DFT results

formula; space group; method; result
N₃Ti₄Zn; P6₃/mmc; r2SCAN; "Zn 3d partial density of states at the Fermi level per eV per Zn atom 0.034; Ti 3d partial density of states at the Fermi level per eV per Ti atom 0.90; N 2p partial density of states at the Fermi level per eV per N atom 0.069"
Fe3Ge; Fm-3m; r2SCAN; "Fe 3d partial density of states at the Fermi level per eV per Fe atom 0.79; Ge 4s partial density of states at the Fermi level per eV per Ge atom 0.036; Ge 4p partial density of states at the Fermi level per eV per Ge atom 0.23"
Sc₅Se₄Si; I4/m; r2SCAN; "Sc 3d partial density of states at the Fermi level per eV per Sc atom 0.84; Si 3p partial density of states at the Fermi level per eV per Si atom 0.078; Se 4p partial density of states at the Fermi level per eV per Se atom 0.060"
EuSb₂Zn; P4/nmm; r²SCAN+rVV10; "Eu 5d partial density of states at the Fermi level per eV per Eu atom 0.10; Eu 4f partial density of states at the Fermi level per eV per Eu atom 0.90; Zn 3d partial density of states at the Fermi level per eV per Zn atom 0.003; Sb 5s partial density of states at the Fermi level per eV per Sb atom 0.011; Sb 5p partial density of states at the Fermi level per eV per Sb atom 0.13"
AgMnOSe; P4/nmm; r2SCAN; "Ag 4d partial density of states at the Fermi level per eV per Ag atom 0.13; Mn 3d partial density of states at the Fermi level per eV per Mn atom 0.21; O 2p partial density of states at the Fermi level per eV per O atom 0.13; Se 4p partial density of states at the Fermi level per eV per Se atom 0.56"
Ga₆HfY; P4/mmm; r2SCAN; "Y 4d partial density of states at the Fermi level per eV per Y atom 0.29; Hf 5d partial density of states at the Fermi level per eV per Hf atom 0.38; Ga 4s partial density of states at the Fermi level per eV per Ga atom 0.062; Ga 4p partial density of states at the Fermi level per eV per Ga atom 0.16"
AlCuLa₂; Imm2; r2SCAN; "La 5d partial density of states at the Fermi level per eV per La atom 1.04; La 4f partial density of states at the Fermi level per eV per La atom 0.14; Cu 3d partial density of states at the Fermi level per eV per Cu atom 0.13; Al 3p partial density of states at the Fermi level per eV per Al atom 0.41"
ordered Ba₀.₅Ca₀.₅Ag₅; Pmmm; r2SCAN; "Ba 5d partial density of states at the Fermi level per eV per Ba atom 0.75; Ca 3d partial density of states at the Fermi level per eV per Ca atom 0.40; Ag 4d partial density of states at the Fermi level per eV per Ag atom 0.044"